Computed values

We ran ωB97X-D3(BJ) on gaseous VF5 (name: vanadium pentafluoride) and found that its shortest V-F distance (center to ligand) is 1.697 Å, its longest V-F distance (center to ligand) is 1.737 Å, its smallest F-V-F angle is 90 degrees and its largest F-V-F angle is 180 degrees.